| formula | symmetry | method | density of states within about 0.4 eV of the Fermi level [states/eV per atom] |
|---|---|---|---|
| AgGaSn2O6 | R3, No. 146 | GGA-PBEsol | 0.071 |